First-principles data

H1 Ti4 (Pm-3m, No. 221); DFT-r2SCAN; average volume per atom 14.1 A^3/atom
Ba1 Bi1 P1 Zn2 (Pnma, No. 62); DFT-r2SCAN; theoretical bandgap 0.00 eV
Fe2 Mn5 O8 (I-4m2, No. 119); r²SCAN+U; net magnetic moment μ 0.33 μB per atom
Cl1 Cs5 S2 (Pna2_1, No. 33); r²SCAN+rVV10; crystallographic density Dx 4.00 g/cm3; cohesive energy Ec 2.93 eV per atom
Br1 Ga1 Te1 (P2_1/c, No. 14); DFT-PBE; average volume per atom 36.9 A^3/atom
Pt2 Si2 Th1 (P4/nmm, No. 129); DFT-r2SCAN; crystallographic density Dx 12.56 g/cm3; energy relative to the most stable decomposition products -110 meV/atom; cohesive energy Ec 6.52 eV per atom; DOS at EF 0.29 per eV per atom
GdTe2O5Cl (Cmcm); r²SCAN+rVV10; crystallographic density Dx 5.23 g/cm3; energy relative to the most stable decomposition products 192 meV/atom; cohesive energy Ec 4.50 eV per atom
barium sulfate (BaSO4) (Pnma, No. 62); G0W0 with the Bethe-Salpeter equation (from r²SCAN); theoretical G0W0+BSE optical gap 8.55 eV; lowest direct exciton energy (G0W0+BSE) 8.59 eV; theoretical electron–hole binding energy counted in the optical gap E_opt 1.03 eV